Calculated properties

With PBEsol, we obtain for anatase-type tin dioxide a mean electron effective mass of 0.21 m_e. In experiments on SnO2 (P42/mnm), the electron mass is 0.3 m_e (density-of-states). With PBE+U, we obtain for monoclinic Cs4O4V (C2/c) a volume of 25.9 Å³/atom. Calculations on rhombohedral Co3RhSi4 (R3) with MACE-MPA-0 (machine-learned potential) yield a bulk modulus of 240 GPa. With PBEsol, we obtain for trigonal Al6N5P (P3m1) (+1% equibiaxial strain in (0001)) a density of states within about 0.4 eV of the Fermi level of 0.062 states/eV per atom, an energy relative to the unstrained cell of 2.317 meV/atom and a mean in-plane stress, positive in tension of 3.025 GPa. Calculations on monoclinic CdMg2O4Zn (C2/m) (-1% equibiaxial strain in (100)) with CHGNet 0.3.0 (machine-learned potential) yield an energy relative to the unstrained cell of 1.260 meV/atom and a mean in-plane stress, positive in tension of -1.911 GPa. With GW (G0W0 from PBE), we obtain for ScAlN2 (P3m1) a calculated band gap of 3.93 eV. Calculations on cubic strontium titanate (uniaxial strain ∥ [110]: +2.4%, transverse dimensions constant) with LDA (VWN) yield a calculated band gap of 1.69 eV. Measurements on unstrained SrTiO3 (Pm-3m) find a band gap of 3.2 eV (bulk). With PBE+SOC, we obtain for orthorhombic calcium bromide a hole mass (harmonic mean over directions) of 0.846 m_e.